Simulation summary

Calculations on the reaction O-H* + Ru(PhEt)(Et-chd) → O-Ru(Et-chd)(PhEt·H)* (Ru(PhEt)(Et-chd) = (1-ethyl-1,4-cyclohexadiene)(ethylbenzene)ruthenium) on amorphous TiO2 with 4.1 OH per nm² (1.46 nm² cell, gas at 10 Pa) with transition-state theory on optB88-vdW//r2SCAN+rVV10 (remark: r2SCAN+rVV10 missed its lab check on sticking probabilities; a higher saddle may lie on the way; a lower path may exist; crowded by its periodic images; one patch of a glass that a learned potential made; the saddle covers only part of the step; with estimated vibrations) yield a base-10 logarithm of the unimolecular rate constant from the adsorbed state in s⁻¹ at 250 °C of 0.6.